According to HSE06, the Hf$_{Al}$-Zr$_{Al}$ complex in sapphire (aluminum(III) oxide) (charge -1, spin 1/2, about C1 symmetry, nucleus: O with 2 Al at 1.74 to 1.82 Å, 1 Hf at 2.09 Å and 1 Zr at 2.11 Å, 2.11 Å from the atom with the most spin) has a ¹⁷O principal hyperfine coupling constant (smallest in magnitude) of 5.25 MHz, a principal component of A(¹⁷O) with the second-largest magnitude of 5.55 MHz, a largest-magnitude principal value of the ¹⁷O hyperfine tensor of -5.78 MHz and a core correction A$_{1c}$ to the ¹⁷O Fermi-contact hyperfine coupling of 2.65 MHz.
At the HSE06 level, the Sc$_{Hf}$-Vac$_{O}$ complex in monoclinic hafnium(IV) oxide (space group P2$_1$/c) (charge 0, spin 1/2, on the O site with 3 Hf at a mean 2.08 Å, about C1 symmetry, nucleus: O with 3 Hf at 2.10 to 2.26 Å and 1 Sc at 2.23 Å, 4.43 Å from the atom with the most spin) shows a ¹⁷O principal hyperfine coupling constant (smallest in magnitude) of -7.52 MHz, a principal component of A(¹⁷O) with the second-largest magnitude of -7.72 MHz, a largest-magnitude principal value of the ¹⁷O hyperfine tensor of -19.0 MHz and a core correction A$_{1c}$ to the ¹⁷O Fermi-contact hyperfine coupling of 2.40 MHz.